[r2SCAN (VASP)] gallium phosphide (GaP) (#216), Sb_Ga at the ISF on the (111) plane, defect charge 0, its bulk site taken as zero (remark: not checked against measurements): site energy at 0.4 Å from the fault center toward the cation face (hexagonal stacking) = -0.281 eV, relative energy of the site in a hexagonally stacked layer 2.8 Å from the fault centre towards the anion-terminated face = -0.043 eV, relative energy of the site with local cubic stacking 3.6 Å from the fault midplane on the cation-face side = -0.196 eV, site energy at 5.9 Å from the fault center toward the anion face (cubic stacking) = 0.020 eV, relative energy of the site with local cubic stacking 9.9 Å from the fault midplane on the cation-face side = -0.005 eV
[r2SCAN (VASP)] Si (#227), interstitial Au atom at a coherent twin interface on the (111) plane, q = +1, with respect to the lowest-energy site in the bulk (remark: not checked against measurements): lowest of 2 different relative site energies adjacent to 6 silicon atoms at a distance of 0.0 Å from the middle of the fault = -0.033 eV, E_seg (0.0 Å from the fault midplane, coordinated by 6 Si, highest of 2 distinct values) = 0.073 eV, relative energy of the site adjacent to 6 silicon atoms at a distance of 1.4 Å from the middle of the fault = -0.147 eV, relative energy of the site adjacent to 4 silicon atoms at a distance of 2.9 Å from the middle of the fault = 0.144 eV, relative energy of the site adjacent to 6 silicon atoms at a distance of 3.1 Å from the middle of the fault = -0.029 eV, relative energy of the site adjacent to 4 silicon atoms at a distance of 3.6 Å from the middle of the fault = 0.149 eV
[r2SCAN (VASP)] gallium arsenide (GaAs) (#216), substitutional Sc solute on the Ga site at a coherent (111) twin boundary, rotational twin, q = 0, referenced to the corresponding bulk site (remark: not checked against measurements): relative energy of the site in a hexagonally stacked layer 1.2 Å from the fault centre towards the anion-terminated face = -0.059 eV, relative energy of the site with local cubic stacking 2.0 Å from the fault midplane on the cation-face side = -0.064 eV, site energy at 4.5 Å from the fault center toward the anion face (cubic stacking) = -0.005 eV, relative energy of the site with local cubic stacking 5.3 Å from the fault midplane on the cation-face side = 0.002 eV
[HSE06 on r2SCAN geometries (VASP)] SiC (#186), V substituting for Si at the (0001) triple Shockley-type stacking fault, (5,3) in Zhdanov notation,, charge state +1 in 4H, measured from its bulk cubic site on whichever side of the polar fault is lower in energy, Zhdanov numbers listed towards the Si-terminated face (remark: not checked against measurements; uncertain by about 0.01 eV from the potential step across the fault): site energy at 0.9 Å from the fault center toward the anion face (cubic stacking) = 0.135 eV, site energy at 1.6 Å from the fault center toward the cation face (hexagonal stacking) = 0.174 eV, site energy at 3.5 Å from the fault center toward the anion face (cubic stacking) = 0.071 eV
[PBEsol on rescaled r2SCAN geometries (VASP)] Ge (#227), Cr in an interstitial site at the intrinsic (111) stacking fault, q = +1, with respect to the lowest-energy site in the bulk (remark: not checked against measurements): relative energy of the site adjacent to 6 germanium atoms at a distance of 1.6 Å from the middle of the fault = -0.018 eV
[r2SCAN+rVV10 on rescaled PBEsol geometries] Ru (#194), solute element Ag at the (0001)-oriented free surface, unreconstructed vicinal (011̄9) surface, close-packed A-type step (square microfacet), alternating A and B steps, average terrace width 10.5 Å, one Ag per 8.1 Å of step length, relative to Ag substituting for a surface-layer Ru atom at the terrace center (remark: not checked against measurements): site energy E_site of an impurity substituting for a host Ru atom in the step-edge row = -0.46 eV, E_site (solute replacing top-layer Ru at the step foot) = 0.52 eV, relative energy of the step-bound adatom configuration (additional Ru atom taken at the bulk energy per atom) = -0.48 eV, site energy of the solute adsorbed on the terrace, with a bulk reservoir for the extra ruthenium atom = 0.18 eV